[r²SCAN+rVV10] polar o-phase (Pca21) ZrO₂ (010) film with 8 layers of metal ions and vacuum on both sides, polar c axis, coverage of 2 H₂O per 27 Å² on each face (remark: not checked against measurements; sensitive to the arrangement of H; the k-mesh can miss a band edge): electron affinity (from the bulk band edge, mean of both faces) = 2.80 eV
[r²SCAN+rVV10] isolated slab with 3 metal-atom layers built from bulk P21/c Hf₀.₅Zr₀.₅O₂ in the (1̄11) orientation, alternating Hf/Zr atomic layers, clean surfaces (remark: not checked against measurements; the k-mesh can miss a band edge): electron affinity (from the bulk band edge, mean of both faces) = 2.94 eV
[HSE06 on r²SCAN+rVV10 geometries] a free-standing (100) film of 6 cation layers cut from cubic (Fm-3m) HfO2, bare, held to its symmetry (remark: not checked against measurements; keeps its phase only while its symmetry is held; the k-mesh can miss a band edge): electron affinity (from the bulk band edge, mean of both faces) = 3.53 eV
[HSE06 on r²SCAN+rVV10 geometries] a free-standing (0001) film of 2 cation layers cut from hexagonal (P-3m1) La2O3, indexed on a 3.9 × 3.9 × 6.1 Å cell, bare (remark: not checked against measurements; the k-mesh can miss a band edge): electron affinity (from the bulk band edge, mean of both faces) = 1.32 eV
[r²SCAN+rVV10] free-standing α-Al₂O₃ in the corundum structure (R3̄c, (112̄0) slab, thickness = 6 cation layers), H₂O adsorbed on both surfaces at 5 per 36 Å² each, indexed to lattice parameters 4.8, 4.8 and 13.0 Å (remark: not checked against measurements; some molecules are loosely bound and turn easily; sensitive to the arrangement of H; the k-mesh can miss a band edge): electron affinity (from the bulk band edge, mean of both faces) = 0.13 eV
[one-shot HSE06 on r²SCAN+rVV10 orbitals and geometries] freestanding (100)-oriented rutile TiO₂ (P42/mnm) film 6 cation layers thick, 2×2 in-plane cell, uptake of 3 NH₃ per face per 54 Å² (remark: not checked against measurements; sensitive to the arrangement of H; one-shot gaps come out too wide in this compound; the k-mesh can miss a band edge): electron affinity (from the bulk band edge, mean of both faces) = 1.71 eV
[r²SCAN+rVV10] (101̄0) slab in vacuum with 6 cation layers cleaved from bulk wurtzite GaN (space group P6_3mc), 2×1 in-plane cell, uptake of 1 H₂O per face per 33 Å² (remark: not checked against measurements; sensitive to the arrangement of H; the k-mesh can miss a band edge): electron affinity (from the bulk band edge, mean of both faces) = 2.24 eV